{"formula": "alpha-Al2O3", "sg": "R-3c", "case": "Ge on Al's site next to Zr on Al's site, charge +1, spin 1/2, about C3 symmetry, nucleus: O with 2 Al at 1.82 to 1.83 Å and 1 Zr at 2.08 Å, 2.34 Å from the atom with the most spin, mean of 3 alike", "xc": "r²SCAN on HSE06 geometries", "remark": "this charge is never the stable one; the sign means little, as η is near 1", "e²qQ/h for ¹⁷O [MHz]": -2.43}
{"formula": "monoclinic ZrO2", "case": "Mg_{Zr}–C_{O} complex, charge -1, spin 1/2, on the O site with 3 Zr at a mean 2.09 Å, about C1 symmetry, nucleus: O with 1 C at 1.40 Å, 1 Mg at 2.05 Å and 2 Zr at 2.12 to 2.53 Å, 1.4 Å from the atom with the most spin", "xc": "r²SCAN on HSE06 geometries", "remark": "this charge is never the stable one", "e²qQ/h for ¹⁷O [MHz]": -6.33, "Voronoi spin population of the atom [electrons]": 0.130}